Calculated properties

At the r²SCAN level, an O atom (bonded to 1 In and 3 Zn; 2.46 Å from the defect) at an O vacancy (charge +2; the missing O was bonded to 2 Ga and 3 Zn; nearest metals Zn at 2.1 Å, Ga at 2.2 Å, Zn at 2.4 Å, Zn at 2.4 Å and Ga at 2.8 Å) in a-InGaZnO4 (low density, 5.53 g/cc) (remark: not checked against measurements; a learned potential made the glass; includes a lasting rearrangement of the glass; without the cell's charged background, about 0.2 eV higher per unit of positive charge; with the core hole its sign may differ) shows an initial-state O 1s core-level binding energy shift relative to the O average in the defect-free film of 0.13 eV and an initial-state contribution to the O 1s binding energy shift, referenced to the same atom with no defect present of 0.26 eV.